Calculated properties

Calculations on NiCoIrSi6 (Imm2, No. 44) with MACE-MPA-0 (machine-learned potential) yield a lowest zone-centre optic mode frequency (negative when imaginary) of 93.46 cm⁻¹.

With SevenNet-l3i5 (machine-learned potential), we obtain for Bi2Rh (C2/m, No. 12) a lowest zone-centre optic mode frequency (negative when imaginary) of 51.09 cm⁻¹.

With LDA, we obtain for NiIrMnV (Pmmm, No. 47) a lowest zone-centre optic mode frequency (negative when imaginary) of 151.2 cm⁻¹.

Calculations on VNb2SiGe5 (C2, No. 5) with PBEsol yield a lowest zone-centre optic mode frequency (negative when imaginary) of 106.0 cm⁻¹.

With HISS, we obtain for AlCoMg2 (P63/mmc, No. 194) a lowest zone-centre optic mode frequency (negative when imaginary) of 114.0 cm⁻¹.

With PBEsol, we obtain for Si2GeSn (Pmm2, No. 25) (+4.5% biaxial strain in the (001) plane) a lowest zone-centre optic mode frequency (negative when imaginary) of 78.97 cm⁻¹.

Calculations on MoFe3B4 (Pm) with PET-OMat-S (machine-learned potential) yield a lowest zone-centre optic mode frequency (negative when imaginary) of 158.5 cm⁻¹.

With PBEsol, we obtain for OsU2C2 (I4/mmm, No. 139) a lowest zone-centre optic mode frequency (negative when imaginary) of 95.22 cm⁻¹.

Calculations on AlRhIrTi (I-4m2, No. 119) with PET-MAD-S 1.6 (machine-learned potential) yield a lowest zone-centre optic mode frequency (negative when imaginary) of 109.2 cm⁻¹.

Calculations on Y3O4Br (P4/mmm, No. 123) with PBEsol yield a lowest zone-centre optic mode frequency (negative when imaginary) of -40.04 cm⁻¹, an ε∞ (isotropic average) of 4.442 and a mean long-wavelength refractive index of 2.108.

Calculations on CaCdPH (P63mc) with SevenNet-l3i5 (machine-learned potential) yield a lowest zone-centre optic mode frequency (negative when imaginary) of 60.34 cm⁻¹.

Calculations on LuBa2O3F (P4/nmm, No. 129) with SevenNet-l3i5 (machine-learned potential) yield a lowest zone-centre optic mode frequency (negative when imaginary) of 36.09 cm⁻¹.

Calculations on BiInCu2 (Pmm2, No. 25) with r²SCAN yield a lowest zone-centre optic mode frequency (negative when imaginary) of -28.56 cm⁻¹.

With PBEsol, we obtain for SnPd4Ag (F-43m, No. 216) a lowest zone-centre optic mode frequency (negative when imaginary) of -64.84 cm⁻¹.

Calculations on K2PbBr6 (I4/m) with PBEsol yield a lowest zone-centre optic mode frequency (negative when imaginary) of 20.22 cm⁻¹, a photon energy at which the absorption coefficient reaches 10 μm⁻¹ of 1.283 eV, a reflectance at 589 nm of 10.43 %, a real part of the complex refractive index at 589 nm of 1.435, an optical constant k at λ = 589 nm of 0.692 and a real part of the complex refractive index at 193 nm of 1.725.

With PBEsol, we obtain for Cd6BeS7 (R3, No. 146) a lowest zone-centre optic mode frequency (negative when imaginary) of 53.72 cm⁻¹.